formula, space group, case, theory, remark, result
wurtzite GaN, P63mc, "Se atom occupying a N lattice site (SeN), charge +1, atom: N with 4 Ga at 1.91 to 1.96 Å, 3.3 Å from the defect", HSE06 ΔSCF on r2SCAN geometries, such values missed their lab check, change in nitrogen 1s binding energy from its perfect-crystal value 0.46 eV
clean NiSi(010) surface (indexed in Pnma with b as the shortest axis), -, "N atom (bonded to 2 C and Si, and to Si of the surface) of intact adsorbed SiH(NMe2)3, coverage 0.89 × 10¹⁴ cm⁻²", RPBE ΔSCF on r2SCAN+rVV10 geometries, "not checked against measurements; the thin slab distorts; the surface is metastable, as it has a lower form; at best metastable, as a reacted form is lower", "EB(N 1s) + Φ(adsorbate-free surface) − EB(N 1s, N bonded to 2 C and Si in gas-phase SiH(NMe2)3) 0.62 eV"
p(2×2) asymmetric-dimer reconstruction of clean Si(100), -, "N atom (in C6H18N3Sn; bonded to 2 C and Sn) of reacted Sn(NMe2)4 (split into C6H18N3Sn (on Si) and C2H6N (on Si)), coverage 0.85 × 10¹⁴ cm⁻²", HSE06 ΔSCF on r2SCAN+rVV10 geometries, not checked against measurements; other products may be lower, XPS chemical shift of N 1s relative to nitrogen bonded to 2 C and Sn in gaseous tetrakis(dimethylamino)tin -0.34 eV
"hydroxylated α-cristobalite SiO2(101) (single silanols, 4.9 OH/nm²)", -, "N atom (in C4H11N2, which has no bond to the surface; bonded to H and 2 C; donating an H bond to O; N-C 1.32 to 1.45 Å) of reacted N,N'-dimethylacetamidine (turned into C4H11N2 (with H from the slab, with no bond to the surface)), coverage 0.61 × 10¹⁴ cm⁻²", PBEsol ΔSCF on r2SCAN+rVV10 geometries, not checked against measurements; other products may be lower, core-level N 1s binding-energy shift (relative to N bonded to H and 2 C in gaseous HMe-amd) 1.10 eV
β-Si3N4, -, "Ti atom occupying a Si lattice site (TiSi), charge 0, atom: N with 2 Si at 1.71 Å and 1 Ti at 1.88 Å, 1.9 Å from the defect", r2SCAN ΔSCF, such values missed their lab check, "N 1s BE shift referenced to the same crystallographic site in the pristine host -0.60 eV; N 1s XPS chemical shift vs. the mean of all nitrogen sites in the defect-free crystal -0.90 eV; initial-state component of the nitrogen 1s XPS chemical shift, referenced to the same crystallographic site in the defect-free host -0.22 eV; core-hole screening component of the nitrogen 1s XPS chemical shift vs. the same crystallographic site in the defect-free crystal -0.38 eV"
OH-terminated amorphous InGaZnO4 (6.9 OH nm⁻²), -, "N atom (in H8NSi3; bonded to 3 Si) of reacted trisilylamine (split into H8NSi3 (on O) and H (on Ga)), coverage 0.86 × 10¹⁴ cm⁻²", r2SCAN ΔSCF on r2SCAN+rVV10 geometries, "not checked against measurements; one small patch, and a learned potential made the glass; the surface is metastable, as it has a lower form; other products may be lower", "ΔBE(N 1s) vs. gas-phase SiH3(NSi2H6) (reference N bonded to 3 Si) -1.22 eV; N 1s XPS shift due to initial-state effects, relative to N with 3 bonded Si neighbors in SiH3(NSi2H6) vapor -0.22 eV; electronic relaxation part of the nitrogen 1s XPS shift, referenced to N attached to 3 Si in SiH3(NSi2H6) vapour -1.00 eV"
bare W(110), -, "N atom (bonded to 2 C and Si, and to W of the surface; one of 2 alike) of intact adsorbed SiMe2(NMe2)2, coverage 0.88 per nm²", PBEsol ΔSCF on r2SCAN+rVV10 geometries, "not checked against measurements; at best metastable, as a reacted form is lower", "N 1s core-level shift (CLS) referenced to N with 2 C and one Si as neighbors in the free SiMe2(NMe2)2 molecule, with the adsorbate-free substrate's work function added 1.08 eV"
SiO2-on-Si3N4 structure (model no. 2), -, N atom (bonded to 2 Si at 1.66 to 1.68 Å with an angle of 88°; 0.0 Å from the defect's centre; 1.3 Å into the amorphous Si3N4 from the interface) at an N dangling bond (backed by two Si) (charge -1; 1.3 Å into the amorphous Si3N4 from the interface) in a stack, PBEsol ΔSCF on HSE06 geometries, atoms' shifts narrowly missed their lab check; one small model of the interface, "N 1s core-level shift relative to the same atom in the defect-free structure -2.64 eV; N 1s chemical shift due to initial-state effects, relative to the same atom in the defect-free system -2.11 eV; final-state component of the N 1s CLS vs. the same atom in the defect-free cell -0.53 eV"
bare Cu(111), -, "N atom (bonded to N and 2 C, and to Cu of the surface) of intact adsorbed Me2NNH2, coverage 1.14 per nm²", PBEsol ΔSCF on r2SCAN+rVV10 geometries, not checked against measurements; the hole is probably overscreened in this small cell, "core-level N 1s binding-energy shift (relative to N bonded to N and 2 C in gaseous Me2NNH2, after adding the adsorbate-free surface's work function) 0.36 eV"
OH-terminated amorphous HfO2 (6.7 OH nm⁻²), -, "N atom (in C8H25N4Sn; bonded to 2 C and Sn, and to Hf of the surface) of reacted Sn(NMe2)4 (turned into C8H25N4Sn (with H from the slab, on Hf and O)), coverage 0.84 × 10¹⁴ cm⁻²", PBEsol ΔSCF on r2SCAN+rVV10 geometries, "not checked against measurements; one small patch, and a learned potential made the glass; other products may be lower", XPS chemical shift of N 1s relative to nitrogen bonded to 2 C and Sn in gaseous tetrakis(dimethylamino)tin -0.75 eV
Si3N4/GaN stack with interfaces on the polar GaN faces, -, "N atom (bonded to 1 H at 1.03 Å, 2 Si at 1.83 to 1.88 Å and 1 Ga at 1.99 Å; 3.0 Å from the defect's centre; 1.0 Å into the amorphous Si3N4 from the interface at the Ga face (0001) of GaN) at an N vacancy (charge -1; 3.7 Å into the amorphous Si3N4 from the interface at the Ga face (0001) of GaN) in a stack", r2SCAN ΔSCF on HSE06 geometries, atoms' shifts narrowly missed their lab check; one small model of the interface; includes a wider rearrangement of the stack; atoms move off their sites; includes this model's interface dipole, N 1s core-level shift (CLS) from the mean binding energy inside the GaN in the absence of the defect 0.97 eV
OH-terminated amorphous Al2O3 (7.2 OH nm⁻²), -, "N atom (in a molecule with no bond to the surface; bonded to H and 2 C; donating an H bond to O) of intact adsorbed pyrrole, coverage 0.90 × 10¹⁴ cm⁻²", HSE06 ΔSCF on r2SCAN+rVV10 geometries, "not checked against measurements; one small patch, and a learned potential made the glass; the surface is metastable, as it has a lower form; a bond of the surface opens", core-level N 1s binding-energy shift (relative to N bonded to H and 2 C in gaseous pyrrole) -1.34 eV